| Compound | Symmetry | System | Functional | Remark | CBM effective mass [m₀] | measured |
|---|---|---|---|---|---|---|
| BP | P63/mmc | -0.75% biaxial strain in the (0001) plane | HSE06 hybrid DFT | - | 0.41 | unstrained BP (zincblende, F-43m): electron mass 0.67 m_e (300 K) |
| Mg4SeSTe2 | Aem2 | - | HSE06 hybrid DFT | - | 0.21 | - |
| AlB4P5 | Imm2 | - | r2SCAN meta-GGA | doubtful | 0.31 | - |
| scheelite-type calcium molybdenum oxide | - | (100) plane strained biaxially by -0.8% | r2SCAN meta-GGA | - | 2.76 | - |
| ordered In0.4Ga0.6P | Imm2 | (100) plane strained biaxially by +0.8% | r2SCAN+D4 | - | 0.11 | - |
| C2As2F12N2Te4 | P2_1/c | at a pressure of 8 GPa | rVV10 | - | 0.58 | - |
| SnSi2O6 | C222 | -1.2% biaxial strain in the (001) plane | DFT (PBEsol) | - | 0.62 | - |
| Sr3N2 | C2/m | -3% uniaxial strain along [100] | r2SCAN meta-GGA | - | 0.27 | - |
| CdCu2SiSe4 | I-42m | - | r2SCAN meta-GGA | - | 0.11 | - |
| Sr2Se3 | P-1 | - | optB88-vdW | - | 0.30 | - |
| ordered SnSe0.5Te0.5 | - | two-dimensional crystal, isotropic in-plane strain of +2% | LAK | doubtful: it relaxed to a cell whose proportions differ from the given one's by over 8% | 0.24 | - |
| La2Te2S | R-3m | - | HSE06+D3 | - | 0.53 | - |
| magnesium orthogermanate | Fd-3m | - | HLE17 | - | 0.38 | - |
| C12F8N4S2 | C2/m | - | HSE06+D3(BJ) | doubtful | 2.28 | - |
| boron nitride | Fmm2 | applied [100]–[010] shear of +1.5% | TASK | - | 0.47 | - |
| Bi3AgO6 | P2/m | - | optB88-vdW+U | doubtful | 3.29 | - |
| CaZnAsI | R-3m | +1.8% shear strain between [1-100] and [0001] | SOGGA | - | 0.13 | - |
| AsS2 | C2/m | - | HSE06+D3 | - | 0.56 | - |
| MgZnAsO4F | C2/c | - | HSE06 hybrid DFT | - | 0.38 | - |
| BiSe2 | C2/m | -0.75% biaxial strain in the (001) plane | rev-vdW-DF2 | doubtful | 0.26 | - |
| Al2ScLaO6 | P4/mmm | applied [100]–[001] shear of +0.75% | mBJ | - | 1.28 | - |
| C4H3P3 | Pc | - | rVV10 | - | 0.90 | - |
| alpha-plumbous oxide | P4/nmm | applied [100]–[001] shear of +6.75% | HSE06 hybrid DFT | - | 0.33 | - |
| C24H20ClNO2Se2 | P-1 | - | vdW-DF-cx | doubtful | 6.71 | - |